DFT results

Ca2Au3Bi (Pmm2) | r2SCAN meta-GGA | elastic constant C$_{11}$: 66.2 GPa | elastic constant C$_{12}$: 30.8 GPa | elastic constant C$_{13}$: 28.7 GPa | elastic constant C$_{22}$: 121 GPa | elastic constant C$_{23}$: 78.0 GPa | elastic constant C$_{33}$: 110 GPa
Ca$_2$MgMoN$_4$ (Pmn2$_1$) | r2SCAN meta-GGA (remark: elastically unstable) | elastic constant C$_{11}$: 157 GPa | elastic constant C$_{12}$: 78.7 GPa | elastic constant C$_{13}$: 70.5 GPa | elastic constant C$_{22}$: 176 GPa | elastic constant C$_{23}$: 93.9 GPa | elastic constant C$_{33}$: 104 GPa